## reaction Ta((CH3)3CN)(NH3)* → Ta((CH3)3CN)* + NH3* on N-terminated ε-TaN(10-11)
rev-vdW-DF2 results
remark: the barrier may be too low, as DFT didn't follow the whole path
Ta-N bond length in the transition state (breaking bond): 2.70 angstrom
abs(ν_imag) at the TS, rigid slab: 136 1/cm
q_ads(TS), net Bader charge: -0.25 e
E_ZPE(TS) − E_ZPE(IS): -0.03 eV